At the transition-state theory on optB88-vdW//r²SCAN+rVV10 (no better than guessing on published processes) level, the initial uptake of HfI4 after the inhibitor (dimethylamino)trimethylsilane (100 Pa; a layer with a one-molecule gap in each cell wherever it stays) on bare W(110) versus amorphous Si3N4 with 4.3 NH2 and 4.3 NH per nm² (precursor gas at 10 Pa) (remark: r2SCAN+rVV10 missed its lab check on sticking probabilities; first steps on ideal surfaces, not a film's selectivity; one patch of a glass that a learned potential made; the slab has a lower form; this approach missed its lab check on selectivity; uptake on Si3N4 may be too high; uptake on W(110) may be too high) shows a log10 uptake rate on W(110) minus log10 uptake rate on Si3N4 at 150 °C of 0.0, a log10 uptake rate on W(110) minus log10 uptake rate on Si3N4 at 250 °C of 0.0 and a log10 uptake rate on W(110) minus log10 uptake rate on Si3N4 at 350 °C of 0.0.
According to HSE06 ΔSCF on r²SCAN geometries, interstitial H adjacent to interstitial H in hafnon (HfSiO4) (charge -2, atom: Si with 2 H at 1.57 Å and 4 O at 1.73 to 1.76 Å, 1.6 Å from the defect) (remark: such values missed their lab check; the frozen core may make Si's shifts 10 to 20% too large) has a Si 2p binding energy shift with respect to the pristine bulk of -1.67 eV.
According to r²SCAN-D4/SMD//B3LYP-D4, the silicon nitride wet-etch step in which water, aided by H2SO4, cleaves the Si-N bond of the model cluster Si(NH2)3-NHSiH3 in aqueous solution (associative mechanism, 3 additional explicit waters, preformed etchant complex at 1 mol/L) (remark: this method missed its lab check; probably overstates the barrier, as another protonated group would leave first; another path, with a much lower barrier, may be taken instead; ωB97M-V's Si-N barriers are far below those from measured etch rates) has a ΔG‡ at 25 °C (maximum rise in G from the reactants or any prior minimum) of 39.4 kJ/mol and a log10 of the Eyring rate constant per bond (s⁻¹) at 25 °C and 1 M preassociated etchant of 5.9.
According to rev-vdW-DF2, a single Co adatom on monolayer WSe2 (remark: the same calculation in r2SCAN+rVV10 missed its lab check on metal adatoms) has an adsorption energy relative to the free atom (negative = bound) of -2.075 eV.
According to r²SCAN+rVV10, one cobalt atom on an unsupported, defect-free monolayer of 1T-HfSe2 (saddle-point geometry for through-sheet diffusion) has a distance of the atom from the monolayer mid-plane of 0.29 Å, a Q_B(Co) of -0.12 e, a m_Hirshfeld(Co) of 1.09 Bohr magnetons, a total magnetic moment of 1 Bohr magnetons, a minimum Co–Se separation of 2.20 Å and a minimum Co–Hf separation of 2.42 Å.
At the r²SCAN+rVV10//rev-vdW-DF2 level, NH3 on Ru(10-15) with 8.9 preadsorbed O atoms per nm² (surface cell area 1.35 nm²) (remark: the same calculation in rev-vdW-DF2 missed its lab check on clean surfaces; the layer rearranges into a higher form than its reference, and a lower one may exist; the search may have missed a lower arrangement of the layer) shows a binding energy to the surface (negative if bound) of -1.68 eV and a coverage-induced change in adsorption energy from the clean surface (positive if weaker) of -0.19 eV.
At the rev-vdW-DF2 level, the reaction CHCHCHCHCCC* + O* → CCHCHCHCCC* + OH* on Mo(110) (remark: not checked against measurements) shows a reaction energy for separately adsorbed reactants and products of 0.69 eV.
At the PBEsol (partly with r²SCAN force constants) + T-matrix and Boltzmann transport level, a Nb substitutional in Si (1E20 defects/cm3 of charge +1, Nb relaxes away from the ideal site, phonon scattering by carriers not included) (remark: the same calculation in r2SCAN missed its lab check on dopants that give free carriers; from a small supercell, whose images affect the defect strongly) shows an avg. phonon-defect scattering rate (ΔIFC only, f = 1 THz) of 0.24 ns⁻¹, an avg. phonon-defect scattering rate (ΔIFC only, f = 1.5 THz) of 1.3 ns⁻¹, an avg. phonon-defect scattering rate (ΔIFC only, f = 2 THz) of 5.1 ns⁻¹, an avg. phonon-defect scattering rate (ΔIFC only, f = 3 THz) of 110 ns⁻¹, an avg. phonon-defect scattering rate (ΔIFC only, f = 4 THz) of 130 ns⁻¹ and an avg. phonon-defect scattering rate (ΔIFC only, f = 6 THz) of 120 ns⁻¹.
At the LAK + defect scattering theory level, Si-site Nb in MoSi2 [I4/mmm, No. 139] (remark: not checked against measurements; only the initial slope, as a whole at.% may add far less; may not be converged with the cell's size) shows a direction-averaged residual resistivity per atomic percent in the dilute limit of 36.9 μΩ cm per at.%.
According to HSE06 on r²SCAN+rVV10 geometries, orthorhombic antipolar ZrO2 (space group No. 61, Pbca) containing strontium on 3.12% of its cation sites and charge-balancing oxygen vacancies on 1.56% of its O sites (polar-phase (001) in-plane lattice, ε_∥ = -2%, this phase in its lowest-energy epitaxial orientation, single quasirandom Zr31SrO63 supercell) (remark: not checked against measurements) has a top of the occupied states relative to that of the polar orthorhombic Pca2_1 film, anion-aligned of -0.13 eV and a CBM relative to the polar Pca21 film's CBM, anion-aligned of 0.07 eV.
According to r²SCAN+rVV10, a vacuum-separated Hf0.5Zr0.5O2 (001) slab containing 4 cation planes and constructed from the tetragonal structure (space group P42/nmc) (indices based on a 3.6 × 3.6 × 5.2 Å unit cell, alternating Hf/Zr layers, 2 substitution(s) of 2 F for one O per 26 Å² on each side) (remark: not checked against measurements) has a relative energy of the parent bulk polymorph, referenced to bulk monoclinic P21/c of 94.5 meV per cation.
According to r²SCAN molecular dynamics, one impact of a neutral 15 eV He atom on bare W(100) slab (target at 0 K, bombarded at normal incidence, line of incidence 1.16 and 1.63 Å from two W atoms in the top surface plane, depth zero at the highest host atom, negative on the vacuum side) (remark: one trajectory, not a mean) has a projectile depth d(t = 0.5 fs) of -3.32 Å, a projectile depth d(t = 2.9 fs) of -2.67 Å, a projectile depth d(t = 5.3 fs) of -2.02 Å, a projectile depth d(t = 7.8 fs) of -1.37 Å, a projectile depth d(t = 10.5 fs) of -0.73 Å and a projectile depth d(t = 13.9 fs) of -0.17 Å.
At the r²SCAN+rVV10 on rev-vdW-DF2 geometries level, an ordered monolayer of the thiol C10H5F17S (R-SH → RS* + ½ H2, R = 1H,1H,2H,2H-perfluorodecyl) on uncoated TiN(100) substrate (molecular coverage 2.8 nm⁻², 1 per periodic cell) (remark: not checked against measurements) shows a monolayer formation energy per molecule from the uncoated substrate and the vapor (negative values favorable) of -2.16 eV and a work function of the bare surface of 2.80 eV.
According to r²SCAN, Al on Ga's site next to Sn on In's site in InGaZnO4 [P2/m] (Ga and Zn ordered in rows, charge +1, on the In site with 6 O at 2.17 to 2.23 Å, atom: Al with 5 O at 1.80 to 2.05 Å, part of the defect) has a ground-state partial charge on aluminum from Bader analysis of 2.50 e.
At the r²SCAN+rVV10 level, an N atom (in C6H18N3Sn; bonded to 2 C and Sn, and to Hf of the surface) of the adsorbed product of the step O-H* + Sn(NMe2)4 → O-Sn(NMe2)3* + HNMe2 on hydroxylated m-HfO2(001) at a bridging OH coverage of 7.6 nm⁻² (adsorbed at a surface density of 0.95 × 10¹⁴ per cm²) (remark: the product may have lower forms) shows a minimum N–C bond length of 1.47 Å, a largest bond length d(N–C) of 1.48 Å, a bonded N–Sn distance of 2.14 Å, a d(N–Hf_surf) of 2.48 Å and a height along the surface normal, measured from the adsorbate-free slab's topmost heavy atom of 1.3 Å.
According to r²SCAN+rVV10, layered hexagonal (held flat) AlN with Sc on 12.5% of the cation sites (stress-free, one quasi-random Al42Sc6N48 cell) has a cell volume divided by the number of cation sites of 20.26 Å^3 and a c/a ratio of 1.251.